{"formula": "amorphous InGaZnO4", "case": "In atom (bonded to 6 O; 2.83 Å from the defect) at interstitial H (charge -1; as a hydroxyl; nearest metals Zn at 2.5 Å, Zn at 2.6 Å, In at 2.6 Å, In at 2.8 Å and Ga at 2.9 Å)", "xc": "LAK on r2SCAN geometries", "remark": "such values missed their lab check, which had only other elements; a learned potential made the glass; metals trap two of the electrons, and in HSE06 such forms are almost never as stable as charge +1; includes a lasting rearrangement of the glass", "C_Q(¹¹⁵In) [MHz]": -175}
{"formula": "SiO2(101) (α-cristobalite, OSiMe3: 2.4 nm⁻², OH: 2.4 nm⁻²)", "case": "In atom (bonded to 3 C, and to O of the surface) of intact adsorbed InMe3, at a coverage of 0.61/nm²", "xc": "r2SCAN+rVV10", "remark": "one of several forms of this termination", "minimum In–C bond length [Å]": 2.17, "distance from In to its farthest bonded C neighbor [Å]": 2.19, "In(adsorbate)-O(surface) bond distance [Å]": 2.42, "vertical offset Δz from the highest non-H atom of the pre-adsorption surface [Å]": -1.3}